Computed values

Crystal	Symmetry	System	Theory	Energy relative to the unstrained cell [meV/atom]	Mean in-plane stress, positive in tension [GPa]
lithium metagermanate (Li2GeO3)	Cmc21, No. 36	-0.8% isotropic strain within the (001) plane	rigid-ion Morse (force field)	0.518	-0.965